DFT results

hexagonal BaRh3Zn2 in P6/mmm, #191 by r2SCAN → formation enthalpy -0.3 eV atom⁻¹
NiCo2Sn2 in Pmma by PBEsol → density 9.446 g/cm^3, avg. NN distance rNN 2.503 Å, a-axis lattice constant 5.132 Å, b-axis length 4.023 Å, lattice constant c 7.050 Å, mean bond length between the Ni site and its 12 nearest neighbours 2.699 Å
monoclinic VHf2SeS5 in Cm, #8 by rVV10+SOC → computed band gap 0.0 eV
tetragonal BaPdSiGe2 in I4mm, #107, +1.5% isotropic strain within the (001) plane by PBEsol → DOS within ~0.2 eV of EF 0.383 states/eV per atom, strain energy 3.936 meV atom⁻¹, mean in-plane stress σ∥ (positive = tensile) 2.076 GPa
hexagonal Ta4AuC2As in P-6m2, #187 by MS-PBEl → DOS within ~0.2 eV of EF 0.343 states/eV per atom
orthorhombic PtCuPTe2 in Cmc21, #36, -2% isotropic strain within the (100) plane by OFR2 → DOS within ~0.2 eV of EF 0.193 states/eV per atom
Mg3RuPd2InPb2 in Amm2, on the lattice of Mg3RuPd2InGe2 by rev-vdW-DF2 (remark: doubtful) → DOS within ~0.2 eV of EF 0.387 states/eV per atom
rhombohedral Ag3Co3Al in R3m, #160 by SevenNet-l3i5 (machine-learned potential) → bulk elastic modulus 119 GPa
monoclinic Sc3Se2S2 in C2/m, #12 by MACE-MPA-0 (machine-learned potential) → formation enthalpy -1.8 eV atom⁻¹
RbKLiSb in P-6m2 by SevenNet-l3i5 (machine-learned potential) → formation enthalpy -0.5 eV atom⁻¹
orthorhombic Pt3Al5 in Cmmm, #65 by r2SCAN+SOC (remark: doubtful: it includes the strain energy of another functional's geometry) → formation enthalpy -0.8 eV atom⁻¹
monoclinic Ca2RuCu3O6 in C2/m, #12 by MACE-MPA-0 (machine-learned potential) → bulk elastic modulus 89 GPa